DFT results

[r2SCAN meta-GGA] β-SiC, H interstitial (Hᵢ), total spin moment of 1 μB in the 0 charge state and 0 μB in the -1 charge state, with a metastable structure in the 0 charge state (remark: one charge is never the lowest (negative U); such values missed their lab check): emission width at 0 K (electron capture at charge 0) = 0.41 eV
[HSE06 hybrid DFT] wurtzite GaN, Ta interstitial (Taᵢ), overall spin moment 0 μB when the defect charge is +5, 1 μB when it is +4 (remark: the same atoms are lower as another defect; an unsure charge correction; such values missed their lab check): emission width at 0 K (electron capture at charge +5) = 0.41 eV